Computed values

| compound | space group | case | theory | average DOS within approximately ±0.2 eV of the Fermi level [states/eV per atom] |
|---|---|---|---|---|
| Mg2IrZn2 | C2/c, monoclinic | (110)-oriented surface, 8.5 Å thick film | HSE06 hybrid DFT | 0.293 |